Simulation summary

Formula & Symmetry & Case & Functional & Remark & Net spin moment of the cell [μB] & Largest spin moment on one atom [μB] \\
\hline
2H-Te$_{2}$W & - & Ru$_{W}$, 25% Ru & rVV10 & doubtful: the moment doesn't fit the electron count, so bands are partly filled on this k-mesh & 0.625 & 0.437 \\
MoS$_{7}$SeW$_{3}$ & Pm, no. 6 & W$_{i}^{0}$, 24-atom cell & DFT (r2SCAN) & doubtful: the moment doesn't fit the electron count, so bands are partly filled on this k-mesh & 0.595 & 0.144 \\
RbZn4P3 & R-3m & Si substituting for P (4-fold site), 1 in 12 & BLYP & doubtful: the moment doesn't fit the electron count, so bands are partly filled on this k-mesh & 0.557 & 0.072 \\
CaIn2PbCl6 & R3 & neutral In interstitial, 30-atom cell & AM05 & doubtful: the moment doesn't fit the electron count, so bands are partly filled on this k-mesh & 0.556 & 0.066 \\
CrH$_{5}$Rb$_{2}$ & P4/mmm, no. 123 & Cd$_{Cr}$, 1 in 4 & DFT (PBEsol) & not the ground state & 10 & 2.285 \\
Ga2Al2P3Sb & P3m1 & neutral Sb vacancy, 32-atom cell & DFT-LDA & doubtful & 0.000 & 0.000 \\
Hf$_{3}$O$_{12}$Sr$_{4}$Ti & P-1, no. 2 & V$_{Sr}^{0}$ (8-fold site), 40-atom cell & vdW-DF2 & doubtful & 0.167 & 0.019 \\
K2AuP & Cmcm & Se substituting for P, 1 in 8 & hybrid DFT (HSE06) & doubtful & 0.004 & 0.000 \\